First-principles data

An O atom (bonded to 1 Ga and 2 Zn; 2.96 Å from the defect) at an O vacancy (charge 0; the missing O was bonded to 2 Ga and 2 Zn; nearest metals Ga at 1.4 Å, Ga at 1.6 Å, Zn at 2.1 Å, Zn at 2.5 Å and Zn at 3.3 Å) in a-InGaZnO (In:Ga:Zn = 1:3:6) was studied in r2SCAN (remark: not checked against measurements; a learned potential made the glass; with the core hole its sign may differ), where its initial-state contribution to the O 1s binding energy shift from the average over O atoms in the defect-free film equals -0.48 eV and its defect-induced initial-state shift in the O 1s binding energy of the same atom equals -0.23 eV. Within r2SCAN, an O atom (bonded to 2 In and 2 Zn; 2.51 Å from the defect) at an O vacancy (charge +2; the missing O was bonded to 1 In, 1 Ga and 1 Zn; nearest metals Zn at 2.3 Å, Ga at 2.7 Å, In at 3.0 Å, In at 3.1 Å and Ga at 3.4 Å) in amorphous In-Ga-Zn oxide (In:Ga:Zn = 2:1:2) (remark: not checked against measurements; a learned potential made the glass; without the cell's charged background, about 0.2 eV higher per unit of positive charge; with the core hole its sign may differ) is found to have an initial-state contribution to the O 1s binding energy shift from the average over O atoms in the defect-free film of 0.01 eV and a defect-induced initial-state shift in the O 1s binding energy of the same atom of 0.04 eV.